DFT results

r2SCAN-D4//ωB97X-D3(BJ) run on gas-phase dissociative ionization e⁻ + Se(tBu)2 → Se(tBu) + tBu⁺ + 2 e⁻ (remark: not checked against measurements) finished: 0 K thermochemical threshold energy = 8.88 eV